First-principles data

clean Cu(111) vs. amorphous SiO$_{2}$ with 4.1 OH/nm², initial uptake of HfCl4 after the inhibitor pivalic acid (100 Pa; a full layer wherever it stays), precursor gas at 10 Pa | transition-state theory on rev-vdW-DF2//r²SCAN+rVV10 (no better than guessing on published processes) (remark: this method missed its lab check on sticking probabilities; first steps on ideal surfaces, not a film's selectivity; one patch of a glass that a learned potential made; the limits are for a further step that takes 1 s or no time; the slab has a lower form; this approach missed its lab check on selectivity; uptake on Cu(111) is rough; uptake on SiO2 may be too low) | lower limit of the common logarithm of the Cu(111)-to-SiO$_{2}$ uptake-rate ratio at 150 °C: -16.2 | upper end of the range of log10(rate on Cu(111) / rate on SiO$_{2}$) for uptake at 150 °C: -9.0